Crystal, Symmetry, Theory, Mean Bader basin volume (K) [Å³], Mean Bader basin volume (In) [Å³], Mean Bader basin volume (Cl) [Å³]
KIn₅Cl₆, C2/m, r2SCAN+rVV10, 20.0, 29.2, 31.6